r2SCAN ΔSCF on r2SCAN+rVV10 geometries run on Ru(0001)-p(2×2)-O (θ = 1/4, hcp sites), surface Ru atom (bonded to 9 Ru, and to O of the adsorbate; 1.2 Å below the adsorbate-free surface's top heavy atom) beside intact adsorbed CF3COOH, coverage 0.99 × 10¹⁴ cm⁻² (remark: its lab check passed, but had no case like this) finished: Ru 3d5/2 core-electron binding energy (CEBE) from EF on a scale anchored to one measured line = 279.73 eV, Ru 3d5/2 relative binding energy (substrate line set to zero) = -0.27 eV, Ru 3d5/2 initial-state shift vs. the substrate line = -0.23 eV, final-state contribution to the Ru 3d5/2 core-level shift relative to the substrate peak = -0.04 eV
PBEsol ΔSCF on r2SCAN+rVV10 geometries run on bare RuAl(110), surface Ru atom (bonded to 6 Al and 4 Ru, and to O of the adsorbate; 0.1 Å above the adsorbate-free surface's top heavy atom) beside intact adsorbed H2O, coverage 1.00 per nm² (remark: its lab check passed, but had no case like this; its calibration, in a metal, may not carry over) finished: Ru 3d5/2 core-electron binding energy (CEBE) from EF on a scale anchored to one measured line = 278.80 eV